First-principles data

Within r2SCAN meta-GGA, AgSn8W7O32 (P1, #1) (remark: the magnetic order is undecided) is found to have a net magnetic moment of 0.02 μB per atom.